Q: What does DFT (LDA) give for Sc3GaPb (Pm-3m, No. 221)?
A: The atomic volume is 24.0 Å³/atom.

Q: What does DFT-r2SCAN give for HfV5C3N3 (P3m1)?
A: The atomic volume is 9.3 Å³/atom.

Q: What does DFT-PBEsol give for Ga5P2As3 (Imm2)?
A: The atomic volume is 21.6 Å³/atom.

Q: What does DFT-PBEsol give for CuNbGe (I4/mmm, No. 139)?
A: The atomic volume is 14.5 Å³/atom.

Task: estimate the SOGGA result for SrAgGa3 (Fmm2, No. 42).
Answer: atomic volume 20.6 Å³/atom

Task: estimate the PET-OMAD-S (machine-learned potential) result for ordered SnSe0.25Te0.75 (P4/mmm, No. 123).
Answer: atomic volume 29.9 Å³/atom

Q: What does HISS give for MoNi (P4/mmm, No. 123)?
A: The atomic volume is 12.6 Å³/atom.

Task: estimate the DFT-PBEsol result for YAl3O6 (R3) (+0.75% uniaxial strain along [0001]).
Answer: atomic volume 9.7 Å³/atom

Task: estimate the PET-OMat-S (machine-learned potential) result for Zn2CdHgS3Se (Amm2, No. 38).
Answer: atomic volume 24.1 Å³/atom

Task: estimate the DFT-r2SCAN result for Mg8SeSTe6 (Pm).
Answer: atomic volume 31.2 Å³/atom

Q: What does DFT-HSE06 give for Hf2TiC2 (R-3m, No. 166)?
A: The atomic volume is 13.9 Å³/atom.

Task: estimate the DFT-HSE06 result for Rb2MgSiTe4 (I-42m, No. 121).
Answer: atomic volume 35.8 Å³/atom

Task: estimate the SevenNet-0+D3(BJ) (machine-learned potential) result for Ba2CN2BrCl (Cm, No. 8).
Answer: atomic volume 25.8 Å³/atom

Task: estimate the PET-OMat-S (machine-learned potential) result for AgCuZnSiSe4 (I-4, No. 82).
Answer: atomic volume 23.3 Å³/atom

Q: What does HSE06+D3(BJ) give for TiPt3S3Se5 (Pm, No. 6)?
A: The atomic volume is 19.4 Å³/atom.

Q: What does SCAN+rVV10 give for CaIrPtO6 (P312, No. 149)?
A: The atomic volume is 12.8 Å³/atom.